Sr<sub>2</sub>TiSnO<sub>6</sub> (space group P4/m, tetragonal), on the lattice of Sr2HfSnO6 by PW91 → mean electron effective mass 0.40 electron masses
Li6Se2ClI (space group P4/mmm) by DFT (PBE) → mean electron effective mass 0.34 electron masses